Mg<sub>2</sub>SeTe (space group R-3m), -0.5% uniaxial strain along [1-100]; SOGGA11; E(ε) − E(0) 0.192 meV atom⁻¹; uniaxial stress σ (positive in tension) -0.433 GPa
SrPt5 (space group P6/mmm), +2.4% biaxial strain in the (10-10) plane; r²SCAN; N(E) within ~0.2 eV of E<sub>F</sub> 0.603 states/eV per atom; E(ε) − E(0) 19.67 meV atom⁻¹; avg. in-plane stress (+ = tension) 6.859 GPa
KNaMg<sub>2</sub>As<sub>2</sub> (space group P4mm); rMGGAC; calculated electronic band gap 2.20 eV
Ba<sub>6</sub>MgZnS<sub>8</sub> (space group R32); HISS+SOC; calculated electronic band gap 3.25 eV
Y<sub>4</sub>OS<sub>3</sub> (space group Cmmm); HSE06; θ<sub>D</sub>^el 433.2 K
Hg4SiGe3 (space group R3m); r²SCAN; formation energy 0.31 eV per atom
V2MoPd (space group P4/nmm); PBEsol; bulk resistivity at room temperature 22.1 micro-ohm cm
Sc2ZrZnCu2Al3 (space group Amm2); PBEsol; formation energy -0.42 eV per atom
HfSSe (space group P3m1); PET-OMAD-S+D3(BJ) (machine-learned potential); lowest ω<sub>opt</sub>(Γ) (< 0 if imaginary) 27.78 cm-1
In<sub>6</sub>Al<sub>2</sub>P<sub>5</sub>As<sub>3</sub> (space group Cm); HSE06; average volume per atom 25.2 A^3/atom
Ti<sub>6</sub>Al<sub>3</sub>CN<sub>2</sub> (space group C2/m), on the lattice of Hf6Al3CN2; PET-OMAD-S (machine-learned potential) (remark: without LO-TO splitting); highest-frequency Γ mode without LO–TO splitting 605 cm-1
KN<sub>3</sub> (space group R-3m), +4.5% shear strain between [1-100] and [11-20]; r2SCAN+D3(BJ)-ATM; lowest ω<sub>opt</sub>(Γ) (< 0 if imaginary) 124.2 cm-1; average ε<sub>∞</sub> 2.165; zero-frequency electronic refractive index (directional average) 1.472 [measured: unstrained KN3 (I4/mcm): electronic permittivity = 2.3]
Cu<sub>2</sub>HgSiSTe<sub>2</sub>Se (space group Cm); PBEsol; lowest ω<sub>opt</sub>(Γ) (< 0 if imaginary) 23.14 cm-1
CsKAl<sub>2</sub>Pb<sub>2</sub> (space group P4mm); PBEsol; elastic constant C<sub>44</sub> 5.80 GPa; polycrystalline Poisson's ratio ν (Hill average) 0.262; longitudinal sound velocity v<sub>l</sub> (polycrystalline) 2.240 km/s; polycrystalline shear wave velocity 1.272 km/s; θ<sub>D</sub>^el 130.4 K
LaCoGa<sub>3</sub> (space group I4mm), on the lattice of LaCoSi3; HSE06; N(E) within ~0.2 eV of E<sub>F</sub> 0.538 states/eV per atom
CuAgCd<sub>2</sub>Ga<sub>2</sub>Se<sub>6</sub> (space group P1); HSE06; average volume per atom 25.4 A^3/atom
Sc3SnC (space group Pm-3m); TM; average volume per atom 18.3 A^3/atom
NbRh7 (space group Fm-3m); HSE06; formation energy -0.31 eV per atom
Mg<sub>2</sub>SiO<sub>4</sub> (space group I-42d); M06-SX; calculated lowest direct band-gap energy E<sub>dir</sub> 6.837 eV [measured: Mg2SiO4 (forsterite, Pnma): band gap = 8.8 eV]
V3C2N (space group Immm), +1% biaxial strain in the (001) plane; GFN1-xTB (tight binding); lowest ω<sub>opt</sub>(Γ) (< 0 if imaginary) 164.2 cm-1
CsTlZrBr<sub>6</sub> (space group R3); M08-HX; calculated electronic band gap 6.24 eV
LaAg4In (space group Cmmm); HSE06; lowest ω<sub>opt</sub>(Γ) (< 0 if imaginary) 37.18 cm-1
Cu<sub>4</sub>SeO (space group P-43m); vdW-DF3-opt1 (remark: doubtful: the cell and its end members may not have kept one structure); ΔE<sub>mix</sub> vs. Pn-3m Cu<sub>2</sub>O and Pn-3m Cu<sub>2</sub>Se -6.160 meV atom⁻¹
La2CuSi3 (space group P-6m2); PBEsol (remark: doubtful); λ 0.448